DFT results

compound & system & theory & remark & shortest Si–Ru bond length between adsorbate and surface [Å] & shortest H–Ru bond length between adsorbate and surface [Å] & maximum Si-H bond length within the adsorbate [Å] & r$_{max}$(Si–Si), adsorbate-internal bonds [Å] \\
\hline
Ru/Si-terminated CsCl-type RuSi(110) precovered with 12.3 F per nm², with Si$_{3}$H$_{8}$ adsorbed & slab area 0.97 × 10⁻¹⁴ cm² per cell & rev-vdW-DF2 & the surface itself rearranges; the layer rearranges into a lower form than its reference; an adsorbed state may be short-lived; it may split as it lands; the layer has a lower arrangement that the search missed; may include a further rebuilding of the surface & 2.51 & 1.65 & 1.80 & 2.38 \\